Calculated properties

Calculations on a silver interstitial defect (Agᵢ) in fluorite CaF₂ with DD-RSH-CAM (remark: the guest may have taken a host atom's site; this charge state isn't settled) yield a distance between Ag and its nearest neighbor F in the -1 charge state of 2.66 angstrom.